{"formula": "IrO2", "sg": "P42/mnm", "case": "Ag migration by the vacancy mechanism, on Ir's site, paired with a vacancy of Ir, rich limits set by the pure elements or spontaneous vacancies, ignoring other compounds", "xc": "r²SCAN", "remark": "this method missed its lab check; a structure wasn't relaxed in its final electronic state; diffusion in real samples may be far faster", "activation energy of diffusion with equilibrium vacancies, Ir-rich [eV]": 8.45, "activation energy of diffusion with equilibrium vacancies, O-rich [eV]": 5.59}
{"formula": "RuTi", "sg": "Pm3̄m", "case": "vacancy-mediated Hf diffusion, initial Hf substitution on the Ru sublattice with an Ru vacancy, most stable pair places Hf on a Ti site, chemical-potential bounds set by the pure elements or zero vacancy formation energy, no other compounds considered", "xc": "RPBE on r2SCAN geometries", "remark": "the same calculation in r2SCAN missed its lab check; a structure wasn't relaxed in its final electronic state; may not be converged with the cell's size; an upper bound; diffusion in real samples may be far faster", "activation energy of diffusion with equilibrium vacancies, Ru-rich [eV]": 5.84, "activation energy of diffusion with equilibrium vacancies, Ti-rich [eV]": 4.35}
{"formula": "PtAl2", "sg": "Fm-3m", "case": "Al migration by the vacancy mechanism, self-diffusion, rich limits set by the pure elements or spontaneous vacancies, ignoring other compounds", "xc": "r²SCAN", "remark": "this method missed its lab check; diffusion in real samples may be far faster", "activation energy of diffusion with equilibrium vacancies, Pt-rich [eV]": 2.06, "activation energy of diffusion with equilibrium vacancies, Al-rich [eV]": 3.51}
{"formula": "TaN", "sg": "P-62m", "case": "Pt migration by the vacancy mechanism, on Ta's site, paired with a vacancy of Ta, rich limits set by the pure elements or spontaneous vacancies, ignoring other compounds", "xc": "optB86b-vdW on r2SCAN geometries", "remark": "the same calculation in r2SCAN missed its lab check; may not be converged with the cell's size; diffusion in real samples may be far faster", "activation energy of diffusion with equilibrium vacancies, Ta-rich [eV]": 6.36, "activation energy of diffusion with equilibrium vacancies, N-rich [eV]": 3.68}
{"formula": "niobium(III) nitride (NbN)", "sg": "P6̄m2", "case": "vacancy-mediated Hf diffusion, substitutional on the Nb site, paired with a Nb vacancy, chemical potentials limited by the elemental phases or spontaneous vacancy formation, competing compounds neglected", "xc": "r²SCAN", "remark": "this method missed its lab check; diffusion in real samples may be far faster", "activation energy of diffusion with equilibrium vacancies, Nb-rich [eV]": 6.43, "activation energy of diffusion with equilibrium vacancies, N-rich [eV]": 3.78}
{"formula": "ruthenium monoaluminide (RuAl)", "sg": "Pm3̄m", "case": "vacancy-mediated Ir diffusion, substitutional on the Al site, paired with an Al vacancy, chemical potentials limited by the elemental phases or spontaneous vacancy formation, competing compounds neglected", "xc": "RPBE on r2SCAN geometries", "remark": "the same calculation in r2SCAN missed its lab check; an upper bound; the vacancy wasn't relaxed in its final electronic state; diffusion in real samples may be far faster", "activation energy of diffusion with equilibrium vacancies, Ru-rich [eV]": 5.03, "activation energy of diffusion with equilibrium vacancies, Al-rich [eV]": 6.30}
{"formula": "Ru2Al3", "sg": "I4/mmm", "case": "In migration by the vacancy mechanism, on Ru's site, paired with a vacancy of Ru, rich limits set by the pure elements or spontaneous vacancies, ignoring other compounds", "xc": "r²SCAN", "remark": "this method missed its lab check; an upper bound; diffusion in real samples may be far faster", "activation energy of diffusion with equilibrium vacancies, Ru-rich [eV]": 5.68, "activation energy of diffusion with equilibrium vacancies, Al-rich [eV]": 3.76}
{"formula": "CoSi2", "sg": "Fm-3m", "case": "Rh migration by the vacancy mechanism, on Co's site, paired with a vacancy of Co, rich limits set by the pure elements or spontaneous vacancies, ignoring other compounds", "xc": "PBEsol on r2SCAN geometries", "remark": "the same calculation in r2SCAN missed its lab check; an upper bound; diffusion in real samples may be far faster", "activation energy of diffusion with equilibrium vacancies, Co-rich [eV]": 4.70, "activation energy of diffusion with equilibrium vacancies, Si-rich [eV]": 2.96}
{"formula": "wolfram (W)", "sg": "Im3̄m", "case": "vacancy-mediated Ca diffusion, W-site substitutional–vacancy pair, vacancy also on the W site", "xc": "RPBE on r2SCAN geometries", "remark": "the same calculation in r2SCAN missed its lab check on differences between solutes", "diffusion activation energy at the equilibrium vacancy concentration [eV]": 4.52, "diffusion activation energy at constant vacancy concentration [eV]": 1.28}
{"formula": "dititanium nitride (Ti₂N)", "sg": "P4₂/mnm", "case": "vacancy-mediated Rh diffusion, substitutional on the Ti site, paired with a Ti vacancy, chemical potentials limited by the elemental phases or spontaneous vacancy formation, competing compounds neglected", "xc": "PBEsol on r2SCAN geometries", "remark": "the same calculation in r2SCAN missed its lab check; diffusion in real samples may be far faster", "activation energy of diffusion with equilibrium vacancies, Ti-rich [eV]": 5.85, "activation energy of diffusion with equilibrium vacancies, N-rich [eV]": 3.64}
{"formula": "aluminium (Al)", "sg": "Fm3̄m", "case": "vacancy-mediated Ir diffusion, Al-site substitutional–vacancy pair, vacancy also on the Al site", "xc": "optB86b-vdW on r2SCAN geometries", "remark": "the same calculation in r2SCAN missed its lab check on differences between solutes", "diffusion activation energy at the equilibrium vacancy concentration [eV]": 1.94, "diffusion activation energy at constant vacancy concentration [eV]": 1.42}
{"formula": "AlOs", "sg": "Pm3̄m", "case": "vacancy-mediated Ga diffusion, substitutional on the Al site, paired with an Al vacancy, chemical potentials limited by the elemental phases or spontaneous vacancy formation, competing compounds neglected", "xc": "r²SCAN", "remark": "this method missed its lab check; an upper bound; diffusion in real samples may be far faster", "activation energy of diffusion with equilibrium vacancies, Os-rich [eV]": 6.07, "activation energy of diffusion with equilibrium vacancies, Al-rich [eV]": 6.96}
{"formula": "titanium diboride (TiB₂)", "sg": "P6/mmm", "case": "vacancy-mediated Y diffusion, substitutional on the Ti site, paired with a Ti vacancy, chemical potentials limited by the elemental phases or spontaneous vacancy formation, competing compounds neglected", "xc": "r²SCAN", "remark": "this method missed its lab check; may not be converged with the cell's size; diffusion in real samples may be far faster", "activation energy of diffusion with equilibrium vacancies, Ti-rich [eV]": 11.13, "activation energy of diffusion with equilibrium vacancies, B-rich [eV]": 7.77}